Calculated properties

| formula | system | method | remark | Bader charge of C (ground state) [e] | Bader charge of C (with the core hole, counting its charge) [e] | adsorbate's gain of Bader electrons with the core hole (which overstates the charge transfer) |
|---|---|---|---|---|---|---|
| bare (-111) surface of monoclinic HfO₂ | C atom (bonded to 3 H and C) of intact adsorbed EtSH, adsorbed at an areal density of 0.76/nm² | r2SCAN on r2SCAN+rVV10 geometries | at best metastable, as a reacted form is lower | 0.01 | -1.11 | 0.12 |